Simulation summary

ordered TiGe₀.₅Si₀.₅O₄ (space group No. 5); HSEsol; calculated largest energy gap near the Fermi level 5.832 eV; calculated energy separation between the highest filled and lowest empty states 5.832 eV
RbMg2AsSe (space group I-4m2), neutral Rb interstitial, under -1% of biaxial strain in the (001) plane (on the ordered crystal's own axes), 25-atom cell; AM05; calculated largest energy gap near the Fermi level 0.538 eV; calculated energy separation between the highest filled and lowest empty states 0.000 eV
β-silicon nitride, (0001) slab, film thickness 7.3 Å; PBE+D3(BJ); surface energy σ 3.18 J m-2; vs experiment: Si3N4 (phase not stated): mean surface energy = 1.8 J/m² (clean powder surface)
Mg₂Sr Laves phase, Zr substitutional on Sr (ZrSr), 25% Zr doping; PBE; cell length a 6.274 Å; cell length c 10.08 Å; mean dopant-site bond length (CN = 16) 3.631 Å; relative change in mean atomic volume -8.739 %